Simulation summary

[r2SCAN+SOC] Ta4WTe10 in Cm: density of electronic states g(E) within roughly 0.4 eV on either side of the Fermi level = 0.550 states/eV per atom